[ωB97M-V//r²SCAN+rVV10 with a CCSD(T) cluster correction] amorphous SiO2 surface bearing 4.1 OH groups per nm², reaction O-H* + O-GeH3* → (O)2GeH2* + H2 (later ligand exchange; following O-H* + Ge2H6 → O-GeH3* + GeH4; the grafted Ge is bonded to one O of the surface; GeH3 = germyl), A = 1.45 nm² per surface cell (remark: r2SCAN+rVV10 missed its lab check on barriers; may be largely strain; one patch of a glass that a learned potential made): barrier height = 2.28 eV, Eb,rev referenced to the adsorbed products = 1.85 eV
[rev-vdW-DF2//r²SCAN+rVV10] dimer-reconstructed Si(100)-(2×1) surface with each dimer atom capped by one I, etch step F(g) → F (on its neighbour Si), with none of the surface's bonds parted (the first reaction of F• near the Si-Si dimer bond of (*Si)2(*SiI)SiI), surface area of 1.18 nm² per cell (remark: r2SCAN+rVV10 missed its lab check on barriers; a barrierless path may exist; a higher saddle may lie on the way; another bond may react more easily; includes the strain of a crowded layer; its electronic state is in doubt; semilocal DFT tends to lower or remove radicals' barriers; the etchant has already bound at the start; the path was followed in a higher electronic state; the saddle may be that of another motion): ΔE‡ relative to the initial state = 0.29 eV